With DFT (PBEsol), we obtain for cupric oxide (CuO) in P42/mmc, no. 131 (uniaxially strained by +2.4% along [001], zero transverse strain) a resistivity from phonons at 300 K (in the basal plane) of 42.84 μΩ cm, a resistivity from phonons at 300 K (along c) of 20.94 μΩ cm, an electron-phonon coupling constant λ of 0.385 and an electrons' mean free path at 300 K of 4.007 nm.

Calculations on Cu6AgSi in P-6m2, no. 187 with r2SCAN meta-GGA yield a resistivity from phonons at 300 K (in the basal plane) of 9.960 μΩ cm, a resistivity from phonons at 300 K (along c) of 5.403 μΩ cm, an electron-phonon coupling constant λ of 0.264 and an electrons' mean free path at 300 K of 16.30 nm.

Calculations on VTiCN in R3m with r2SCAN meta-GGA yield a resistivity from phonons at 300 K (in the basal plane) of 36.46 μΩ cm, a resistivity from phonons at 300 K (along c) of 54.99 μΩ cm, an electron-phonon coupling constant λ of 0.778 and an electrons' mean free path at 300 K of 2.435 nm.

Calculations on Cu3Pt2Mo3 in P-4m2, no. 115 with r2SCAN meta-GGA yield a resistivity from phonons at 300 K (in the basal plane) of 26.65 μΩ cm, a resistivity from phonons at 300 K (along c) of 73.81 μΩ cm, an electron-phonon coupling constant λ of 0.462 and an electrons' mean free path at 300 K of 4.865 nm.

With r2SCAN meta-GGA, we obtain for AlYSi in P4/nmm, no. 129 a resistivity from phonons at 300 K (in the basal plane) of 39.97 μΩ cm, a resistivity from phonons at 300 K (along c) of 45.21 μΩ cm, an electron-phonon coupling constant λ of 0.549 and an electrons' mean free path at 300 K of 4.556 nm.

Calculations on AlZn2Ru4Ge in P4/mmm, no. 123 with r2SCAN meta-GGA yield a resistivity from phonons at 300 K (in the basal plane) of 13.12 μΩ cm, a resistivity from phonons at 300 K (along c) of 15.44 μΩ cm, an electron-phonon coupling constant λ of 0.496 and an electrons' mean free path at 300 K of 4.432 nm.

With r2SCAN meta-GGA, we obtain for Ti6BP2 in P-62m, no. 189 a resistivity from phonons at 300 K (in the basal plane) of 68.76 μΩ cm, a resistivity from phonons at 300 K (along c) of 11.40 μΩ cm, an electron-phonon coupling constant λ of 0.120 and an electrons' mean free path at 300 K of 12.27 nm.

Calculations on Mo4Nb3 in R-3m, no. 166 with r2SCAN meta-GGA yield a resistivity from phonons at 300 K (in the basal plane) of 4.761 μΩ cm, a resistivity from phonons at 300 K (along c) of 5.803 μΩ cm, an electron-phonon coupling constant λ of 0.235 and an electrons' mean free path at 300 K of 18.39 nm.

With r2SCAN meta-GGA, we obtain for HfTiSb in I4mm, no. 107 (using the TiNbSb cell parameters) a resistivity from phonons at 300 K (in the basal plane) of 55.81 μΩ cm, a resistivity from phonons at 300 K (along c) of 29.20 μΩ cm, an electron-phonon coupling constant λ of 0.411 and an electrons' mean free path at 300 K of 3.568 nm.

With r2SCAN meta-GGA, we obtain for AlTi4SiN2 in P-6m2, no. 187 a resistivity from phonons at 300 K (in the basal plane) of 19.91 μΩ cm, a resistivity from phonons at 300 K (along c) of 61.46 μΩ cm, an electron-phonon coupling constant λ of 0.387 and an electrons' mean free path at 300 K of 5.566 nm.

With DFT (PBEsol), we obtain for Al3ZnZr2 in R-3m, no. 166 a resistivity from phonons at 300 K (in the basal plane) of 23.12 μΩ cm, a resistivity from phonons at 300 K (along c) of 24.40 μΩ cm, an electron-phonon coupling constant λ of 0.136 and an electrons' mean free path at 300 K of 10.36 nm.

Calculations on Al3CoRh2 in P-3m1, no. 164 with r2SCAN meta-GGA yield a resistivity from phonons at 300 K (in the basal plane) of 4.284 μΩ cm, a resistivity from phonons at 300 K (along c) of 4.219 μΩ cm, an electron-phonon coupling constant λ of 0.092 and an electrons' mean free path at 300 K of 60.64 nm.

With r2SCAN meta-GGA, we obtain for Sc4InC2S in P-6m2 a resistivity from phonons at 300 K (in the basal plane) of 24.84 μΩ cm, a resistivity from phonons at 300 K (along c) of 5600 μΩ cm, an electron-phonon coupling constant λ of 0.292 and an electrons' mean free path at 300 K of 13.42 nm.

Calculations on SrAgO2 in P4/mmm with r2SCAN meta-GGA yield a resistivity from phonons at 300 K (in the basal plane) of 9.873 μΩ cm, a resistivity from phonons at 300 K (along c) of 465.5 μΩ cm, an electron-phonon coupling constant λ of 0.244 and an electrons' mean free path at 300 K of 15.33 nm.

With r2SCAN meta-GGA, we obtain for WNbTa2C3 in R3m, no. 160 a resistivity from phonons at 300 K (in the basal plane) of 37.56 μΩ cm, a resistivity from phonons at 300 K (along c) of 62.31 μΩ cm, an electron-phonon coupling constant λ of 0.523 and an electrons' mean free path at 300 K of 4.041 nm.

With r2SCAN meta-GGA, we obtain for Al4CuIr2Pt in P4mm, no. 99 a resistivity from phonons at 300 K (in the basal plane) of 16.06 μΩ cm, a resistivity from phonons at 300 K (along c) of 20.85 μΩ cm, an electron-phonon coupling constant λ of 0.366 and an electrons' mean free path at 300 K of 18.97 nm.

With DFT (PBEsol), we obtain for AuIrSr4 in P4/mmm, no. 123 (remark: doubtful) a resistivity from phonons at 300 K (in the basal plane) of 28.13 μΩ cm, a resistivity from phonons at 300 K (along c) of 35.03 μΩ cm, an electron-phonon coupling constant λ of 0.068 and an electrons' mean free path at 300 K of 36.84 nm.

Calculations on CdNi6Ta in P4/mmm, no. 123 (using the TaNi6In cell parameters) with DFT (PBEsol) yield a resistivity from phonons at 300 K (in the basal plane) of 14.37 μΩ cm, a resistivity from phonons at 300 K (along c) of 34.50 μΩ cm, an electron-phonon coupling constant λ of 0.124 and an electrons' mean free path at 300 K of 11.59 nm.

With r2SCAN meta-GGA, we obtain for Ga2CuLaAg in I-4m2, no. 119 (using the MgLaCuGa2 cell parameters) a resistivity from phonons at 300 K (in the basal plane) of 36.27 μΩ cm, a resistivity from phonons at 300 K (along c) of 30.37 μΩ cm, an electron-phonon coupling constant λ of 0.669 and an electrons' mean free path at 300 K of 4.325 nm.

With r2SCAN meta-GGA, we obtain for SrNi2Al in R-3m a resistivity from phonons at 300 K (in the basal plane) of 9.635 μΩ cm, a resistivity from phonons at 300 K (along c) of 73.28 μΩ cm, an electron-phonon coupling constant λ of 0.274 and an electrons' mean free path at 300 K of 9.682 nm.

Calculations on Ru2CaSiP in I4mm, no. 107 with r2SCAN meta-GGA yield a resistivity from phonons at 300 K (in the basal plane) of 28.34 μΩ cm, a resistivity from phonons at 300 K (along c) of 24.45 μΩ cm, an electron-phonon coupling constant λ of 0.392 and an electrons' mean free path at 300 K of 5.916 nm.

With r2SCAN meta-GGA, we obtain for Nb2WSi2 in P4/mbm, no. 127 a resistivity from phonons at 300 K (in the basal plane) of 33.95 μΩ cm, a resistivity from phonons at 300 K (along c) of 51.90 μΩ cm, an electron-phonon coupling constant λ of 0.573 and an electrons' mean free path at 300 K of 3.981 nm.

Calculations on Ga2Ni3W in P4/mmm, no. 123 with r2SCAN meta-GGA yield a resistivity from phonons at 300 K (in the basal plane) of 13.64 μΩ cm, a resistivity from phonons at 300 K (along c) of 18.51 μΩ cm, an electron-phonon coupling constant λ of 0.428 and an electrons' mean free path at 300 K of 7.178 nm.

With r2SCAN meta-GGA, we obtain for Ca2Cu3Sn in R-3m (on the lattice of Ca2Pt3Sn) (remark: doubtful) a resistivity from phonons at 300 K (in the basal plane) of 31.68 μΩ cm, a resistivity from phonons at 300 K (along c) of 21.27 μΩ cm, an electron-phonon coupling constant λ of 0.502 and an electrons' mean free path at 300 K of 6.269 nm.

Calculations on SnBa4P in P4/mmm, no. 123 with r2SCAN meta-GGA (remark: doubtful) yield a resistivity from phonons at 300 K (in the basal plane) of 100.2 μΩ cm, a resistivity from phonons at 300 K (along c) of 82.78 μΩ cm, an electron-phonon coupling constant λ of 0.238 and an electrons' mean free path at 300 K of 5.082 nm.

With r2SCAN meta-GGA, we obtain for ZnCu2V in P4/mmm, no. 123 a resistivity from phonons at 300 K (in the basal plane) of 13.65 μΩ cm, a resistivity from phonons at 300 K (along c) of 25.66 μΩ cm, an electron-phonon coupling constant λ of 0.650 and an electrons' mean free path at 300 K of 5.897 nm.

With r2SCAN meta-GGA, we obtain for GaSrSi in I41md, no. 109 a resistivity from phonons at 300 K (in the basal plane) of 84.52 μΩ cm, a resistivity from phonons at 300 K (along c) of 86.67 μΩ cm, an electron-phonon coupling constant λ of 1.261 and an electrons' mean free path at 300 K of 2.351 nm.

With r2SCAN meta-GGA, we obtain for Mo5W2Nb in I4/mmm, no. 139 a resistivity from phonons at 300 K (in the basal plane) of 4.624 μΩ cm, a resistivity from phonons at 300 K (along c) of 4.595 μΩ cm, an electron-phonon coupling constant λ of 0.279 and an electrons' mean free path at 300 K of 18.37 nm.

Calculations on In3RhSc3Si2 in P-62m, no. 189 with r2SCAN meta-GGA yield a resistivity from phonons at 300 K (in the basal plane) of 34.14 μΩ cm, a resistivity from phonons at 300 K (along c) of 39.41 μΩ cm, an electron-phonon coupling constant λ of 0.243 and an electrons' mean free path at 300 K of 9.256 nm.

Calculations on NiPt2Ba in R-3m, no. 166 with r2SCAN meta-GGA yield a resistivity from phonons at 300 K (in the basal plane) of 8.288 μΩ cm, a resistivity from phonons at 300 K (along c) of 120.2 μΩ cm, an electron-phonon coupling constant λ of 0.289 and an electrons' mean free path at 300 K of 11.34 nm.

Calculations on Ga3AuPd2Mg3 in P-62m, no. 189 with r2SCAN meta-GGA yield a resistivity from phonons at 300 K (in the basal plane) of 14.02 μΩ cm, a resistivity from phonons at 300 K (along c) of 19.94 μΩ cm, an electron-phonon coupling constant λ of 0.382 and an electrons' mean free path at 300 K of 10.85 nm.

Calculations on SrPtZn2Si in I4mm with r2SCAN meta-GGA yield a resistivity from phonons at 300 K (in the basal plane) of 20.82 μΩ cm, a resistivity from phonons at 300 K (along c) of 10.91 μΩ cm, an electron-phonon coupling constant λ of 0.324 and an electrons' mean free path at 300 K of 11.99 nm.